First-principles data

Formula, Space group, Method, "Electrons per atom (filled shells, Sn 5s)", "Band centre from the Fermi level (filled shells, Sn 5s) [eV]", "Electrons per atom (filled shells, Sn 5p)", "Band centre from the Fermi level (filled shells, Sn 5p) [eV]"
Sc3Rh2PdSn3, P-62m, r²SCAN, 1.4, -8.07, 3.0, -3.17